Calculated properties

At the GGA-PBEsol level, the (11-20) facet of Ni2PAs [P-6m2, No. 187] (5.2-Å-thick slab) shows a near-Fermi-level density of states (DOS, window half-width ≈ 0.2 eV) of 0.677 states/eV per atom.
According to DFT-LDA, Mn6ZnGaN2 [Fm-3m] has a near-Fermi-level density of states (DOS, window half-width ≈ 0.4 eV) of 0.901 states/eV per atom, a spin polarisation of the electronic states near the Fermi level of -5.08 %, a largest on-site spin moment of 0.912 Bohr magnetons and an energy of mixing ΔE_mix (reference states: Mn3GaN and Mn3ZnN, both in space group Pm-3m) of -1.860 meV per atom.